Simulation summary

crystal & symmetry & system & theory & ΔH$_f$ [eV per atom] \\
\hline
CuKO & Cmcm & - & DFT (r2SCAN) & -1.1 \\
Zr$_7$PdSrO$_{16}$ & P1 & treated as non-magnetic & r2SCAN0 & -3.5 \\
ZrMgO$_3$ & R$\bar{3}$ & - & hybrid DFT (HSE06) & -3.2 \\
TiPtCa$_2$O$_6$ & P2$_1$/c & - & DFT (r2SCAN) & -2.6 \\
AgZnGaTe3 & Cm & - & hybrid DFT (HSE06) & -0.5 \\
RbCO$_2$N$_4$ & C2/c & - & r2SCAN+rVV10 & -0.2 \\
Na6TlI8 & Fm-3m & - & r2SCAN+rVV10 & -1.3 \\
Ti$_3$MgLa$_4$O$_{12}$ & P$\bar{1}$ & - & DFT (r2SCAN) & -3.5 \\
tetragonal Heusler SnFeRh$_2$ & - & - & DFT (r2SCAN) & -0.4 \\
Sc$_2$MnO$_4$ & Fd$\bar{3}$m & - & r2SCAN+U & -3.4 \\
Nd8Cr7SbO24 & P-1 & - & r2SCAN+U & -3.0 \\
Bi$_2$Ca & C2/m & - & r2SCAN+rVV10 & -0.5 \\
M'-fergusonite TaHoO$_4$ & - & - & r2SCAN+rVV10 & -3.6 \\
Cd3BeS4 & I-42m & - & DFT (r2SCAN) & -0.9 \\
Ag2CdSnSe2S2 & C2 & - & r2SCAN+rVV10 & -0.4 \\
NiSi15(CN2)8N16 & P1 & - & DFT (r2SCAN) & -0.7 \\
PtLa$_4$O$_8$ & C2/m & - & r2SCAN+U+rVV10 & -3.0 \\
LaPd2GeSb & P4/nmm & - & r2SCAN+rVV10 & -1.0 \\
dehydroxylated pyrophyllite (Al$_2$Si$_4$O$_{11}$) & - & - & r2SCAN+D4 & -3.1 \\
ZnPt$_5$Si & P4/mmm & - & DFT (r2SCAN) & -0.5 \\
Ga$_{16}$PN$_{15}$ & Im$\bar{3}$m & - & r2SCANh & -0.1 \\
BaBS$_3$ & P2$_1$/c & - & r2SCAN+rVV10 & -1.3 \\
Co$_8$Fe & I4/mmm & - & r2SCAN+rVV10 & 0.0 \\
CoBaTeO$_6$ & P312 & - & r2SCAN+U & -1.7 \\
Sc$_3$S$_2$ & R$\bar{3}$m & - & DFT (r2SCAN) & -1.7 \\
PdMoZr$_2$ & P4/mmm & - & DFT (r2SCAN) & -0.4 \\
Cd$_7$HgBe$_8$Si$_{16}$As$_{32}$ & I$\bar{4}$ & - & r2SCANh & -0.2 \\
Sn$_4$Ni$_3$U$_3$ & I$\bar{4}$3d & - & DFT (r2SCAN) & -0.4 \\
Cu$_2$K$_2$Te$_5$ & Cmcm & - & DFT (r2SCAN) & -0.5 \\
CsBe$_4$B$_3$O$_9$ & Pnma & - & DFT (r2SCAN) & -2.8 \\
TiLu$_2$O$_5$ & Cmcm & - & hybrid DFT (HSE06) & -3.5 \\
Zr2Zn2Al & I4/mmm & - & DFT (r2SCAN) & -0.4 \\